Calculated properties

Calculations on LuGaO3 (P2/m) with DFT-HSE06 (remark: doubtful: it includes the strain energy of another functional's geometry) yield a formation enthalpy of -2.54 eV per atom. Calculations on SnNbTi2S8 (P2/m) with rVV10 yield a theoretical bandgap of 0.00 eV.